First-principles data

r2SCAN+rVV10 predicts that the band of the O-H stretch of weakly hydrogen-bonded OH bonded to Si (one mode per cell) at the reacting site after the step O-SiMe3* + SiH2Cl2 → O-SiH2Cl* + SiMe3Cl (earlier: SiMe3(NMe2) binds at O-H and loses NMe2 as HNMe2) on α-cristobalite SiO2(101) with a single-silanol density of 4.9 nm⁻² (1.6 nm² supercell) (remark: not checked against measurements; the product may have lower forms) has an integrated IR absorption intensity per cell, polarised along the surface normal of 83 km/mol.